Calculated properties

r2SCAN+rVV10 run on substrate-free HfO2 film 6 cation layers thick, cut parallel to the (111) plane of the monoclinic P21/c crystal, unpassivated, 1 Ti on Hf sites per 49 Å² surface cell, dopants in the central layers (remark: not checked against measurements) finished: average effective coordination number (ECN) of titanium atoms = 5.8, average Ti bond length = 2.010 Å, mean Bader charge qB of titanium = 2.34 e, mean bond-vector change far from the dopant atoms = 0.01 Å